Computed values

A C atom (bonded to 2 H, C and Si) of intact adsorbed (3-aminopropyl)triethoxysilane on dried amorphous SiO2, with strained, exposed Si and 1.4 free OH per nm² (coverage 0.69 per nm²) was studied in r2SCAN on r2SCAN+rVV10 geometries (remark: one small patch, and a learned potential made the glass; the surface is metastable, as it has a lower form), where its Bader charge of C (ground state) equals -0.75 e, its Bader charge of C (with the core hole, counting its charge) equals -1.41 e and its adsorbate's gain of Bader electrons with the core hole (which overstates the charge transfer) equals 0.08.

Within r2SCAN on r2SCAN+rVV10 geometries, a C atom (bonded to 3 H and N; one of 2 alike) of intact adsorbed HNMe2 on fluorinated m-HfO₂(001) with 7.6 bridging F/nm² (at a coverage of 0.95/nm²) (remark: one of several forms of this termination; the surface is metastable, as it has a lower form) is found to have a Bader charge of C (ground state) of 0.36 e, a Bader charge of C (with the core hole, counting its charge) of -0.78 e, an adsorbate's gain of Bader electrons with the core hole (which overstates the charge transfer) of 0.12 and a range of the initial-state C 1s shifts over the like atoms (highest less lowest) of 0.09 eV.

Within r2SCAN, Sc on Si's site next to Si on C's site in 4H-SiC [P63mc] (4H polytype, charge +3, on the Si site with 4 C at 1.88 to 1.89 Å and the C site with 4 Si at 1.89 Å) is found to have a Bader charge of C (mean over 4 atoms 3.3 Å from the defect's centre) of -2.67 e, a Bader charge of C (one atom 3.5 Å from the defect's centre) of -2.83 e, a Bader charge of Si (mean over 2 atoms 3.6 Å from the defect's centre) of 2.74 e and a Bader charge of Si (one atom 3.7 Å from the defect's centre) of 2.72 e.

A C atom (in C11H24N3Zr; bonded to 3 H and N; one of 6 alike) of reacted ZrCp(NMe2)3 (turned into C11H24N3Zr (with H from the slab, on O)) on β-Si₃N₄ (0001) with surface densities of 6.0 nm⁻² for OH and 6.0 nm⁻² for NH (at a coverage of 0.67/nm²) was studied in r2SCAN on r2SCAN+rVV10 geometries (remark: the surface is metastable, as it has a lower form; other products may be lower), where its Bader charge of C (ground state) equals 0.38 e, its Bader charge of C (with the core hole, counting its charge) equals -0.75 e, its adsorbate's gain of Bader electrons with the core hole (which overstates the charge transfer) equals 0.08 and its range of the initial-state C 1s shifts over the like atoms (highest less lowest) equals 0.82 eV.